1. trigonal ordered Ti0.8Zr0.2Se2 in P-3m1: DFT-LDA (remark: doubtful: it includes the strain energy of another functional's geometry) ΔHf -1.16 eV atom⁻¹